compound; symmetry; functional; bulk modulus K [GPa]
Sr2Bi2S5; P-3m1; DFT-r2SCAN; 28